{"formula": "cubic Pd", "sg": "Fm-3m", "case": "60° dislocations with b = 1/2⟨110⟩, Burgers vector 1/2⟨110⟩, line along ⟨110⟩, glide plane (111), dipole array with cores 24 Å apart", "xc": "DFT-PBEsol", "remark": "not checked against measurements; includes a splitting whose width the cell sets", "core energy (core radius b) [eV/Å]": 0.120}